| crystal | symmetry | theory | result |
|---|---|---|---|
| ordered InSb0.25As0.75 | P-43m | PBEsol | area-weighted mean surface energy from the Wulff construction 0.50 J/m2; surface area fraction of the dominant form on the equilibrium crystal shape 94 %; Wulff shape flatness 1; degree of elongation of the equilibrium particle shape 1; Wadell sphericity of the Wulff polyhedron 0.92; ΔEf (5 nm particle) -0.030 eV/atom |
| nickel molybdenum nitride (NiMo17N36) | R3m | r²SCAN | mass per unit volume 7.15 g/cm³; signed distance to the hull of all other phases (positive above) 107 meV per atom; cohesive energy 5.36 eV/atom; electronic DOS g(EF) 0.00 per eV per atom |
| Ca3FeAlZr2SiO12 | I-42d | r²SCAN+U | shear modulus μ 70 GPa; elastic modulus 178 GPa |
| Ca8P5Se | I-4 | r²SCAN+rVV10 | bulk elastic modulus 54 GPa |